First-principles data

According to DFT (PBEsol), a TaPd2Au6(100) slab (#12) (11.7 Å thick film) has a surface energy σ of 1.22 J/m^2.
According to HSE06 hybrid DFT, AgCu5 (#38) (remark: doubtful: it includes the strain energy of another functional's geometry) has a ΔHf of 0.07 eV/atom.
At the r2SCAN meta-GGA level, C substituting for N (site 1 of 4) in In4Ga3N7 (I-4m2) (14.3% C) shows an a-axis length of 3.359 Å, a c lattice constant of 34.38 Å, an average bond length at the dopant site (4 nearest neighbors) of 2.128 Å and a change in cell volume per atom of 1.336 %.
At the DFT (PBEsol) level, a TaNbMoMn(110) slab (#99) (8.8 Å thick film) shows a surface energy σ of 2.86 J/m^2.
According to DD-RSH-CAM, a neutral O monovacancy (V_O) (site 3 of 4) in α-niobium(IV) oxide (#88) (48-site supercell) has a calculated widest gap in the density of states around EF of 1.286 eV and a calculated occupied-unoccupied gap of 1.286 eV. Experiment gives undoped NbO2 (I41/a) a band gap of 0.88 eV.
At the r2SCAN meta-GGA level, O substituting for N (next to 2 Ga and 2 In) in In2GaAlN4 (Amm2) (12.5% O) shows an a-axis length of 3.338 Å, a length of lattice vector b of 6.632 Å, a c lattice constant of 9.580 Å, an average bond length at the dopant site (4 nearest neighbors) of 2.100 Å and a change in cell volume per atom of 1.400 %.
According to r2SCAN meta-GGA, an AuAgSb(110) slab (#216) (9.1 Å thick film) has an electron work function of 4.73 eV.
At the DFT (PBEsol) level, Sr6ZrO8 (Fm-3m) shows an aggregate compressional wave velocity VP of 5.961 km/s, a speed of sound (shear waves, polycrystal) of 3.487 km/s and a Debye temperature from elastic constants of 446.5 K.
At the r2SCAN meta-GGA level, a rock salt cadmium monoxide(001) slab (21.2 Å thick film) (remark: doubtful: two programs disagree under PBEsol) shows an absorbed-to-incident intensity ratio I_abs/I0 at 589 nm (free-standing film) of 5.999 %.
According to DFT (PBEsol), RhCu (#129) has a mean density of states in a window of roughly ±0.4 eV centred on EF of 0.995 states/eV per atom.
According to r2SCAN meta-GGA, Bi substituting for Se (site 1 of 2) in a sheet of Sb2Se3 (1 in 18) (remark: doubtful: it includes the strain energy of another functional's geometry) has a substitutional energy of 1.54 eV.
At the HSE06+D3(BJ) level, a neutral P-on-Sb antisite (P_Sb) in SbP (antimony monophosphide) (#2) (36-site supercell) (remark: doubtful: the cells may differ in a second way, such as a distortion that only some of them made, so their differences needn't come from the stated change) shows a mean density of states in a window of roughly ±0.4 eV centred on EF of 0.094 states/eV per atom.
According to DFT-LDA, a RhIn4(001) slab (#123) (17.9 Å thick film) has a calculated energy gap of 0.00 eV.
At the vdW-DF level, Cs2PtSSe (Imm2) (remark: doubtful: it includes the strain energy of another functional's geometry) shows a ΔHf of -1.10 eV/atom.
According to PET-OMAD-S (machine-learned potential), a ScPdAu4(010) slab (#12) (8.6 Å thick film) has a surface energy σ of 1.34 J/m^2.
At the r2SCAN meta-GGA level, a (001)-oriented film of Sc2Zr2N3 (around 11 Å in thickness, indices relative to the ordered structure's axes) shows an electron work function of 3.49 eV.
According to DFT-LDA, a neutral Co monovacancy (V_Co) (next to 2 Al, 6 Co and 4 Ti) in Ti2Co3Al3 (#99) (32-site supercell) has a mean density of states in a window of roughly ±0.4 eV centred on EF of 0.697 states/eV per atom.
According to DFT (PBEsol), Ca3V2O8 (tricalcium divanadate) (#166) has a threshold energy for strong absorption (10 per micrometer) of 3.733 eV, a reflectance at 589 nm of 15.94 %, a real part of the complex refractive index at 589 nm of 2.329, an extinction coefficient at 589 nm of 0.000, a real part of the complex refractive index at 193 nm of 2.485 and an extinction coefficient at 193 nm of 0.990. In the lab, Ca3V2O8 (R3c) shows a refractive index of 1.89 (single crystal, about 2% Nd).
At the DFT (PBEsol) level, Ag replacing Cu (Ag_Cu) in LaNi4Cu (#216) (substitution level 1/4) shows a substitutional energy of -0.19 eV.
According to r2SCAN+D4, a neutral As monovacancy (V_As) (site 3 of 3) in Al7P2As5 (#44) (28-site supercell) has a net spin magnetisation per cell of 1 μB and a largest local magnetic moment (spin contribution) of 0.101 μB.
According to r2SCAN meta-GGA, ordered Hf0.5Zr0.5O2 (#31) has a mean atomic volume of 9.9 Å^3/atom.
At the DFT (PBEsol) level, Hf2ZrNi4As4 (#121) shows a ΔHf of -0.72 eV/atom.
At the r2SCAN meta-GGA level, Nb replacing Ge (Nb_Ge) in chalcopyrite magnesium germanium diphosphide (substitution level 1/8) shows a net spin magnetisation per cell of 0.994 μB and a largest local magnetic moment (spin contribution) of 0.604 μB.
At the r2SCAN+D3(BJ)-ATM level, the (11-20) surface of NaLi4NBr2 (R-3m) (7.6 Å film) shows an E_vac − E_CBM of 1.79 eV.